Compound	Space group	System	Theory	Remark	⁴⁷Ti isotropic hyperfine coupling constant [MHz]	Axial component of the ⁴⁷Ti hyperfine tensor, (A∥ − a_iso)/2 [MHz]	CQ(⁴⁷Ti) [MHz]	Voronoi spin population of the atom [electrons]
anatase TiO2	I41/amd	Bi on Ti's site, charge 0, spin 1/2, about D2d symmetry, nucleus: Ti with 6 O at 1.93 to 1.97 Å, 3.17 Å from the atom with the most spin, mean of 4 alike	PBEsol on HSE06 geometries	this charge is never the stable one	2.05	0.45	14.9	0.019